DFT results

β-trisilicon tetranitride, Ta_i
functional: HSE06
remark: a lower state may be missing; spin-orbit coupling matters here, and is left out; less sure for a partly filled d or f shell; the host's gap may be too narrow; this method missed its lab check
(3+/2+) defect level above the top of the valence band: 0.65 eV
(3+/2+) defect level below the bottom of the conduction band: 5.11 eV
(2+/+) defect level above the top of the valence band: 3.13 eV
(2+/+) defect level below the bottom of the conduction band: 2.64 eV
(+/0) defect level above the top of the valence band: 3.73 eV
(+/0) defect level below the bottom of the conduction band: 2.04 eV

o-hafnium dioxide (Pca2_1), Nb_Hf
functional: G0W0 from r2SCAN + r2SCAN relaxation energies
remark: less sure for a partly filled d or f shell; the host's gap may be too narrow; not converged with the cell's size; not checked against measurements
(+/0) defect level above the top of the valence band: 3.91 eV

vanadium on W's site in free-standing monolayer WSe2 (2H) under 2% biaxial compression
functional: dielectric-dependent range-separated hybrid r2SCAN
remark: such values missed their lab check
(0/-) defect level above the top of the valence band: 0.90 eV
(0/-) defect level below the bottom of the conduction band: 1.77 eV
Fermi-level position of the 0/-1 charge-state transition, with the vacuum level as zero: -4.80 eV

4H-carborundum, (B_Si–V_C) defect complex, C_h–Si_k site pair, total magnetization 1 μ_B (q = 0) and 0 μ_B (q = -1)
functional: DD-r2SCAN
(0/-) defect level above the top of the valence band: 2.89 eV
(0/-) defect level below the bottom of the conduction band: 0.61 eV

diamond cubic elemental silicon, Ga_Si
functional: DD-RSH-CAM
remark: may be too deep; this method missed its lab check
(0/-) defect level above the top of the valence band: 0.26 eV
(0/-) defect level below the bottom of the conduction band: 0.83 eV
experimental value: Si (Fd-3m): defect level above the valence band = 0.0723 eV (for Ga, acceptor, optical ionisation energy); Si (diamond, Fd-3m): defect level above the valence band = 0.074 eV (for Ga, acceptor)

BN (boron nitride) (F-43m), Ti_i
functional: G0W0 from r2SCAN + r2SCAN relaxation energies
remark: a lower state may be missing; less sure for a partly filled d or f shell; an unsure finite-size correction; a charge may not be stable; the host's gap may be too narrow; not converged with the cell's size; not checked against measurements
(2+/+) defect level above the top of the valence band: 3.55 eV

alpha-Al2O3 (R-3c), Se on O's site, net spin 0 μB at charge +2 and 1 μB at charge +1
functional: r2SCAN
remark: one charge is never the lowest (negative U); this method missed its lab check
(2+/+) defect level above the top of the valence band: 1.38 eV
(2+/+) defect level below the bottom of the conduction band: 5.77 eV